First-principles data

ZrHf2S4Se2 (P3m1) by HSE06+D3(BJ) → theoretical minimum direct band gap 2.095 eV
ordered InAs0.25P0.75 (Pm-3m), ε_[110] = -2%, uniaxial by HSE06 hybrid DFT → total energy per atom referenced to zero strain 2.382 meV/atom, uniaxial stress (+ tensile, − compressive) -2.000 GPa
Al2InP2Sb (Cm), ε_[100] = +2.4%, uniaxial by r2SCAN meta-GGA → a 13.92 Å, length of lattice vector b 4.120 Å, length of lattice vector c 5.826 Å, ρ_calc 3.879 g cm⁻³, average nearest-neighbor distance 2.462 Å, minimum first-shell coordination distance d_min of Sb 2.627 Å
Co2WTa3 (Fmm2), (001)-plane biaxial strain: -0.75% by HSE06 hybrid DFT → lowest zone-center optical phonon frequency (negative if imaginary) 81.83 cm⁻¹
Al2TeSe4 (I4/m), at 1.5 GPa by DD-PBE0 → theoretical energy band gap 2.0 eV
H4SnNI3 (R3) by rVV10 → hole eff. mass (directional harmonic avg.) 0.493 mₑ
NiMgP (P4/nmm) by r2SCAN meta-GGA → DOS within ~0.2 eV of EF 0.499 states/eV per atom, polarization-averaged intraband plasma energy 4.061 eV, Drude plasma frequency for light polarized in the basal plane 4.314 eV, bare c-axis plasma frequency ωp,c 3.500 eV, ⟨ρλ⟩ (orientational average) 13.50 10⁻¹⁶ Ω m², (ρλ)_ab 12.08 10⁻¹⁶ Ω m²
InCdCo4Ge4 (C2/m) by DFT-LDA → theoretical energy band gap 0.0 eV
AuSrBa2 (P4/mmm) by DFT (PBEsol) → electron-phonon resistivity at 300 K 42 micro-ohm cm
Ti3Ru (Immm), -2% biaxial strain in the (001) plane by HSE06 hybrid DFT → average volume per atom 15 A^3/atom
InGa2PAs2 (Cm) by vdW-DF3-opt1 → theoretical minimum direct band gap 0.161 eV
ZrKTe2 (R3m) by HSE06 hybrid DFT → DOS within ~0.4 eV of EF 0.439 states/eV per atom
Al4Zn2La2SiGe (Amm2) by r2SCAN meta-GGA → ρ_calc 5.216 g cm⁻³, average nearest-neighbor distance 2.648 Å, a 6.014 Å, length of lattice vector b 6.015 Å, length of lattice vector c 10.86 Å, average nearest-neighbor distance around Si (CN = 5) 2.577 Å
AlHf2Si2 (Immm), (010)-plane biaxial strain: +0.8% by SG4 → average volume per atom 17 A^3/atom
zinc blende MgSe (F-43m), (110)-plane biaxial strain: +2% by PET-OMAD-S (machine-learned potential) → average volume per atom 27 A^3/atom
PtFe2Mn (I4/mmm), with the lattice vectors of MnFe2Ni by DFT (PBEsol) (remark: doubtful) → average nearest-neighbor distance 2.443 Å, average of the 12 shortest interatomic distances from the Pt site 2.471 Å